DFT results

PBEsol predicts that hexagonal KBeAs (space group P-6m2, no. 187) (remark: doubtful) has a mean high-frequency relative permittivity of 6.943 and a polarization-averaged long-wavelength refractive index of 2.635.
PBEsol gives tetragonal CuScSiTe4 (space group I-4, no. 82) (remark: doubtful) a mean high-frequency relative permittivity of 10.60 and a polarization-averaged long-wavelength refractive index of 3.255.
r2SCAN+D3(BJ)-ATM predicts that tetragonal In2GaAl2As5 (space group I-4m2, no. 119) (remark: doubtful) has a mean high-frequency relative permittivity of 10.36 and a polarization-averaged long-wavelength refractive index of 3.218.
r²SCAN predicts that SrNb2O6 (space group C2/m) has a mean high-frequency relative permittivity of 3.850 and a polarization-averaged long-wavelength refractive index of 1.962.